First-principles data

r²SCAN gives TaSbO₄ [P1̄, No. 2] a Ta–O nearest-neighbor distance of 1.86 Å and a Sb–O nearest-neighbor distance of 1.97 Å.
r²SCAN gives CeMgZn2 [Fm-3m] a Ce–Zn nearest-neighbor distance of 3.01 Å and a Mg–Zn nearest-neighbor distance of 3.01 Å.
r²SCAN predicts that ordered Zr₀.₅Ti₁.₅InN [P3m1, No. 156] has a Ti–N nearest-neighbor distance of 2.09 Å, a Zr–N nearest-neighbor distance of 2.28 Å and a Ti–In nearest-neighbor distance of 2.98 Å.
r²SCAN predicts that NbSiP [I4/mmm, No. 139] has a closest P–P contact distance of 2.16 Å, a closest Si–Si contact distance of 2.42 Å and a Nb–P nearest-neighbor distance of 2.60 Å.
r2SCAN+rVV10 predicts that Y₆Ge₂SbSe₃ [C2/m, No. 12] has an Y–Ge nearest-neighbor distance of 2.84 Å, an Y–Se nearest-neighbor distance of 2.91 Å and an Y–Sb nearest-neighbor distance of 2.98 Å.
r²SCAN predicts that Cu₆AuAl₂ [P1̄, No. 2] has a closest Cu–Cu contact distance of 2.52 Å, a Cu–Al nearest-neighbor distance of 2.53 Å and a Cu–Au nearest-neighbor distance of 2.65 Å.
r²SCAN gives Mg₂Pt₉Bi [P4/mmm, No. 123] a Mg–Pt nearest-neighbor distance of 2.76 Å, a closest Pt–Pt contact distance of 2.76 Å and a Pt–Bi nearest-neighbor distance of 2.81 Å.
r²SCAN gives Rb₃PbIn₃O₈ [R3̄m, No. 166] an In–O nearest-neighbor distance of 2.21 Å, a Pb–O nearest-neighbor distance of 2.21 Å and a Rb–O nearest-neighbor distance of 2.87 Å.
r²SCAN gives Ir2HfGa [I4/mmm] an Ir–Ga nearest-neighbor distance of 2.75 Å and an Ir–Hf nearest-neighbor distance of 2.75 Å.
r2SCAN+U+rVV10 predicts that Ag₂Cu₂Cl₅ [P2₁/m, No. 11] has a Cu–Cl nearest-neighbor distance of 2.18 Å and an Ag–Cl nearest-neighbor distance of 2.63 Å.
r²SCAN gives CrNpOS₂ [C2/m, No. 12] a Cr–O nearest-neighbor distance of 1.97 Å, a Np–O nearest-neighbor distance of 2.32 Å and a Cr–S nearest-neighbor distance of 2.43 Å.
r2SCAN+rVV10 gives Rb₂Hg₃I₈ [Cm, No. 8] a Hg–I nearest-neighbor distance of 2.70 Å and a Rb–I nearest-neighbor distance of 3.69 Å.